Zr2TiTe6 (space group C2/m) was studied in rev-vdW-DF2, where its cell volume per atom equals 28.8 Å³ per atom.